LiScIrAs (F-43m), same cell size and shape as LiScIrSb / HSEsol / calculated bandgap energy 0.0 eV